Simulation summary

[r2SCAN+rVV10] Al3ScN4 in Cm: D_calc = 3.34 g cm⁻³, energy above the lowest-energy combination of other phases = 164 meV atom⁻¹, cohesive energy E_c = 5.99 eV/atom